Simulation summary

An O atom (bonded to 1 In and 2 Ga; 2.75 Å from the defect) at interstitial H (charge +1; as a hydroxyl; nearest metals In at 2.4 Å, In at 2.4 Å, In at 3.0 Å, Ga at 3.1 Å and Ga at 3.1 Å) in amorphous oxide of In and Ga in the atomic ratio 2:1 was studied in HSE06 on r²SCAN geometries (remark: such values missed their lab check; a learned potential made the glass), where its ¹⁷O quadrupolar coupling constant C_Q equals 5.97 MHz.

Within LAK on r²SCAN geometries, α-Ga₂O₃:Ta (R-3c) with Ta_Ga on 6.25% of Ga sites, 2.6×10²¹ cm⁻³ (neutral dopants in a periodic supercell, undoped r2SCAN lattice parameters, without SOC) (remark: not checked against measurements; dopant states pin the Fermi level, so the carrier count is an estimate) is found to have a band velocity relative to the undoped band's (corrected for the array's band folding, conduction band, at the level that 0.5 electrons per dopant would reach) of 0.93, a spectral weight kept by the unfolded band (conduction band, at the level that 0.5 electrons per dopant would reach) of 91 %, a share of the band on Ta (conduction band, at the level that 0.5 electrons per dopant would reach) of 4.6 % and a share of the band on the replaced atom before doping (conduction band, at the level that 0.5 electrons per dopant would reach) of 3.3 %.

Within PBEsol on HSE06 geometries, the Ca_Hf–N_O center in baddeleyite-type hafnium oxide (charge 0, spin 1/2, on the O site with 3 Hf at a mean 2.08 Å, about C1 symmetry, nucleus: O with 3 Hf at 2.02 to 2.12 Å, 2.61 Å from the atom with the most spin) is found to have a ¹⁷O isotropic hyperfine coupling constant of -3.44 MHz, an electron–nuclear dipolar coupling constant T for ¹⁷O (A∥ = A_iso + 2T) of -2.90 MHz, a ¹⁷O CQ of 0.49 MHz and a N↑ − N↓ in the atom's Voronoi cell of 0.018 electrons.

Within ωB97M-V/SMD//B3LYP-D4, the fourth transition state in the aqueous cleavage of the Si-N bond of Si(OH)2F-NHSiH3 (a cluster model of silicon nitride) by OH⁻ with N(CH3)4⁺ (3 further explicit waters, etchant at 1 mol/L, its parts already together, associative path; at this point: Si-N breaks) is found to have a Wiberg bond index of the Si–N bond to the leaving group of 0.22, a q_IAO(central Si) of 1.87 e and an IAO partial charge of the leaving nitrogen atom of -0.96 e.